DFT results

PdPt (I4$_1$/amd, No. 141) / PET-MAD-S 1.6 (machine-learned potential) / volume 15.1 Å³ per atom
Hg$_5$S$_4$Te (P3m1, No. 156) / PBEsol / volume 27.1 Å³ per atom
GeLi$_2$Te$_3$ (Imm2, No. 44) / BLYP / volume 33.0 Å³ per atom
MgPt$_5$ (Cmmm, No. 65), [100] axis strained uniaxially by +1.5% / PBEsol / volume 15.0 Å³ per atom
Ca2AuCu (P4/mmm) / PBEsol / volume 22.1 Å³ per atom
wolframite-type scandium tantalate, [010] axis strained uniaxially by -2% / PET-OMat-S (machine-learned potential) / volume 11.9 Å³ per atom
Co$_2$NbSi$_2$ (I4/mmm, No. 139), under biaxial strain of +1.6% in the (100) plane / SevenNet-l3i5 (machine-learned potential) / volume 12.8 Å³ per atom
Ba$_2$BiLaO$_6$ (Fm$\bar{3}$m, No. 225) / HSE06 / volume 17.1 Å³ per atom